When hexagonal AlN(10-10) grown on orthorhombic ScAlN₂(100) [wurtzite (11-20)] is calculated with r²SCAN+rVV10, the work of separation is 2.06 J/m², the shortest distance across is 1.88 Å and the interface dipole is 0.732 eV. We ran r²SCAN+rVV10 on monoclinic Al₂O₃(100) grown on tetragonal BaTiO₃(110), lattice match 2 and found that its work of separation is 1.04 J/m², its shortest distance across is 1.85 Å and its interface dipole is 1.43 eV. We ran r²SCAN+rVV10 on P63/mmc Cr2AlC(10-10) on P42/mnm RuO2(100) and found that its work of separation is 2.60 J/m², its shortest distance across is 1.74 Å and its contact potential is -1.37 eV. When spinel Mg₂GeO₄(111) grown on cubic MgAl₂O₄(111), lattice match 2 is calculated with r²SCAN+rVV10, the work of separation is 5.00 J/m², the shortest distance across is 1.87 Å and the interface dipole is -0.321 eV. When bcc Mo(100) grown on cubic ZrN(100) is calculated with r²SCAN+rVV10, the work of separation is 5.62 J/m², the shortest distance across is 2.15 Å and the contact potential is 1.71 eV. We ran r²SCAN+rVV10 on tetragonal MoO₂(100) grown on trigonal AlPO₄(10-10) (remark: this method failed a lab check: work of separation) and found that its work of separation is 0.974 J/m². We ran r²SCAN+rVV10 on Im-3m Fe(110) on P42/mnm ZnF2(100), fit 2 (remark: this method failed a lab check: work of separation) and found that its work of separation is 1.58 J/m². When P-3m1 Ti2O(01-11) on P63mc AlN(11-20), fit 2 is calculated with r²SCAN+rVV10 (remark: this method failed a lab check: work of separation), the work of separation is 2.01 J/m². We ran r²SCAN+rVV10 on cubic KBr(100) grown on γ-AgI(100) and found that its work of separation is 0.239 J/m², its shortest distance across is 2.82 Å and its interface dipole is -1.31 eV. When α-V₂C(110) grown on cubic SrS(100) is calculated with r²SCAN+rVV10 (remark: this method failed a lab check: work of separation), the work of separation is 1.64 J/m². When cubic RbF(100) grown on orthorhombic LaScO₃(001) is calculated with r²SCAN+rVV10, the work of separation is 0.488 J/m², the shortest distance across is 2.18 Å and the interface dipole is -2.57 eV. We ran r²SCAN+rVV10 on orthorhombic PtO₂(010) grown on cubic Si(110) and found that its work of separation is 4.76 J/m², its shortest distance across is 1.63 Å and its interface dipole is 2.73 eV. We ran r²SCAN+rVV10 on monoclinic ZnWO₄(010) grown on tetragonal SnO₂(100) and found that its work of separation is 0.609 J/m², its shortest distance across is 1.97 Å and its interface dipole is -0.976 eV. When hexagonal WN(0001) grown on A15 Nb₃Au(110), lattice match 3 is calculated with r²SCAN+rVV10, the work of separation is 5.89 J/m², the shortest distance across is 2.65 Å and the contact potential is 1.15 eV. We ran r²SCAN+rVV10 on chalcopyrite MgGeAs₂(100) grown on β-Ba₂TiO₄(010) and found that its work of separation is 0.981 J/m², its shortest distance across is 1.81 Å and its interface dipole is 2.03 eV. When cubic LiBr(100) grown on loellingite FeAs₂(101) is calculated with r²SCAN+rVV10, the work of separation is 0.329 J/m², the shortest distance across is 2.65 Å and the interface dipole is -0.687 eV. When tetragonal InGaAs₂(112) [zincblende (110)] grown on tetragonal Bi₂O₂Se(103) is calculated with r²SCAN+rVV10, the work of separation is 0.860 J/m², the shortest distance across is 1.90 Å and the interface dipole is 0.334 eV. We ran r²SCAN+rVV10 on Fm-3m BaF2(111) on P42/nmc ZrO2(101) and found that its work of separation is 0.988 J/m², its shortest distance across is 2.10 Å and its interface dipole is -1.19 eV. When NaCl-type ThGe(100) grown on fcc Cu(111), lattice match 2 is calculated with r²SCAN+rVV10, the work of separation is 2.52 J/m², the shortest distance across is 2.44 Å and the contact potential is -1.01 eV. We ran r²SCAN+rVV10 on hexagonal MoTe₂(0001) grown on cubic HfO₂(111), lattice match 2 and found that its work of separation is 0.342 J/m², its shortest distance across is 3.22 Å and its interface dipole is 0.0539 eV. We ran r²SCAN+rVV10 on tetragonal Bi₂O₂Se(103) grown on cubic CdS(110) and found that its work of separation is 0.750 J/m², its shortest distance across is 2.24 Å and its interface dipole is -0.512 eV. When TiSi₂(021) (Cmcm) grown on c-BN(110) is calculated with r²SCAN+rVV10 (remark: this method failed a lab check: work of separation), the work of separation is 1.12 J/m². We ran r²SCAN+rVV10 on orthorhombic MoO₃(100) grown on tetragonal Ga₂Te₅(101) and found that its work of separation is 0.197 J/m², its shortest distance across is 2.12 Å and its interface dipole is 0.986 eV. We ran r²SCAN+rVV10 on P63/mmc Ta2GaC(0001) on P63/mmc BN(0001) (remark: this method failed a lab check: work of separation) and found that its work of separation is 0.740 J/m².